DFT results

According to transition-state theory on r²SCAN+rVV10, bis(hexafluoroacetylacetonato)copper adsorbed on a-SiO₂ (4.1 OH/nm²) (2.90 nm² cell, gas at 10 Pa) (remark: not checked against measurements; one patch of a glass that a learned potential made; the slab has a lower form) has a common logarithm of the fraction of sites occupied by the intact molecule at equilibrium at 250 °C, disregarding reactions of -2.0.
At the transition-state theory on HSE06-D3(BJ)//r²SCAN+rVV10 level, tricarbonyl(trimethylenemethane)ruthenium adsorbed on a full inhibitor layer of butanethiol (bound by BuSH → C4H9S* + H*; 0.8 per nm²) on HfO₂ (amorphous, bare surface) (1.19 nm² cell, gas at 10 Pa) (remark: not checked against measurements; one patch of a glass that a learned potential made; with estimated vibrations) shows a common logarithm of the fraction of sites occupied by the intact molecule at equilibrium at 250 °C, disregarding reactions of -1.5.
At the transition-state theory on rev-vdW-DF2//r²SCAN+rVV10 level, Mo(CO)6 adsorbed on a full inhibitor layer of acetic acid (bound by AcOH → C2H3O2* + ½ H2; 5.6 per nm²), less one molecule per cell, on clean TiN(100) (1.78 nm² cell, gas at 10 Pa) (remark: not checked against measurements; with estimated vibrations) shows a common logarithm of the fraction of sites occupied by the intact molecule at equilibrium at 250 °C, disregarding reactions of -9.2.
According to transition-state theory on r²SCAN+rVV10, ZrCl4 adsorbed on a full inhibitor layer of butanethiol (bound by BuSH → C4H9S* + ½ H2; 6.1 per nm²) on clean tungsten (110) surface (1.48 nm² cell, gas at 10 Pa) (remark: not checked against measurements; with estimated vibrations) has a common logarithm of the fraction of sites occupied by the intact molecule at equilibrium at 250 °C, disregarding reactions of -9.5.
At the transition-state theory on rev-vdW-DF2//r²SCAN+rVV10 level, RuO4 adsorbed on a full inhibitor layer of butyltrihydroxysilane (bound by Si(nBu)(OH)3 → SiC4H11O3* + ½ H2; 5.4 per nm²) on clean copper (111) surface (1.48 nm² cell, gas at 10 Pa) (remark: not checked against measurements; the reference layer relaxed to a lower form; with estimated vibrations) shows a common logarithm of the fraction of sites occupied by the intact molecule at equilibrium at 250 °C, disregarding reactions of -8.6.
At the transition-state theory on r²SCAN+rVV10 level, bis(ethylcyclopentadienyl)ruthenium adsorbed on a full inhibitor layer of pinacolborane (bound by HBpin → BC6H12O2* + ½ H2; 2.5 per nm²), less one molecule per cell, on clean ruthenium (0001) surface (1.57 nm² cell, gas at 10 Pa) (remark: not checked against measurements; with estimated vibrations) shows a common logarithm of the fraction of sites occupied by the intact molecule at equilibrium at 250 °C, disregarding reactions of -6.3.